Cd2HgS2Se in Cmc2_1, No. 36, (100) slab, 18.9-Å-thick slab by DFT-PBEsol => computed energy band gap 0.84 eV
neodymium nickel germanide NdNi2Ge2 in I4/mmm, No. 139, (100) slab, 4.1-Å-thick slab by DFT-PBEsol => magnetization M 0.69 Bohr magnetons per atom
manganese distannide in I4/mcm, No. 140, Ta_Mn center, 1 in every 8 substituted by r2SCAN+rVV10 => density of electronic states g(E) within roughly 0.4 eV on either side of the Fermi level 0.581 states/eV per atom, near-E_F spin polarization -20.51 %, total magnetic moment per cell 20.1 μ_B, maximum spin magnetic moment on a single atom 3.433 μ_B
Rh-Sn compound Rh5Sn in Cmmm, No. 65, neutral V_Sn center, supercell of 36 atoms, under rhodium-rich conditions by r2SCAN+D3(BJ)-ATM => energy of formation 2.45 eV
silicon dioxide in C2/m, No. 12, N_O center (site 2 of 8), 1 in every 24 substituted by DFT-r2SCAN => total magnetic moment per cell 1 μ_B, maximum spin magnetic moment on a single atom 0.609 μ_B
AgCuSbS4 in Imma, No. 74, neutral Sb_Cu center, 28 atoms/cell by DFT-r2SCAN => average outward breathing displacement of the defect's nearest neighbours 0.170 Å, max. displacement of host atoms 0.446 Å
Ge3S2I2 in C2/m, No. 12, two-dimensional (2D) nanosheet, 2-layer-thick film by r2SCAN+rVV10 (remark: doubtful) => orientationally averaged effective hole mass (harmonic average) 0.138 m0
Ag2SnSSe2 in Cmc2_1, No. 36, (010) slab, 7.2-Å-thick slab by r2SCAN+rVV10 => EA 4.59 eV
Mg-In-Bi compound Mg14InBi in P-6m2, No. 187, Ag_Mg center (next to 1 Bi, 1 In and 10 Mg), 1 in every 42 substituted by AM05 (remark: doubtful) => density of electronic states g(E) within roughly 0.4 eV on either side of the Fermi level 0.419 states/eV per atom
cobalt nickel indium antimonide CoNiInSb in Pmma, No. 51 by r2SCAN+rVV10 => density of electronic states g(E) within roughly 0.4 eV on either side of the Fermi level 0.542 states/eV per atom, near-E_F spin polarization -19.02 %, maximum spin magnetic moment on a single atom 1.278 μ_B
LiCa2NSe in P4/mmm, No. 123 by CAM-B3LYP => computed maximum bandgap in the neighbourhood of the Fermi energy 4.753 eV, computed ε(lowest unoccupied) − ε(highest occupied) 4.753 eV
BaAs2P in C2/m, No. 12 by DFT-r2SCAN => mean atomic volume 27.2 Å3/atom
Zr-Cd-Pb compound Zr5CdPb3 in P6_3/mcm, No. 193 by DFT-r2SCAN => computed energy band gap 0.00 eV
Ca2AuO2Cl in R-3m, No. 166 by DFT-PBEsol => computed energy band gap 2.83 eV
Sc2HfGa5 in I4mm, neutral Ga-on-Hf antisite, 64-atom cell, from the pure elements by vdW-DF3-opt2 (remark: doubtful: it includes the strain energy of another functional's geometry) => energy of formation 0.97 eV
Ru-Ir-Co compound Ru3IrCo3 in P3m1, No. 156, Ni_Co center (site 1 of 6), with 16.7% nickel by DFT (LDA) => density of electronic states g(E) within roughly 0.4 eV on either side of the Fermi level 1.175 states/eV per atom, near-E_F spin polarization -7.66 %, total magnetic moment per cell 6.058 μ_B, maximum spin magnetic moment on a single atom 1.605 μ_B